Q: What does r²SCANh give for dolomite-type BaTi(BO$_{3}$)$_{2}$?
A: The magnetic moment is 0.00 Bohr magnetons per atom.